Simulation summary

At the rev-vdW-DF2 level, TaVSn2 (Imm2) shows a DOS within ~0.4 eV of EF of 0.707 states/eV per atom. At the r2SCAN+rVV10 level, Pb6GeSn5 (P3m1) shows a DOS within ~0.4 eV of EF of 0.229 states/eV per atom. According to r²SCAN, InSb (P4/nmm) (remark: doubtful: it relaxed to a cell whose proportions differ from the given one's by over 8%) has a DOS within ~0.4 eV of EF of 0.349 states/eV per atom and a highest Gamma-point phonon wavenumber of the calculated cell of 159.8 1/cm. According to SCAN+rVV10, Ti3C2V (P63/mmc) has a DOS within ~0.4 eV of EF of 0.694 states/eV per atom.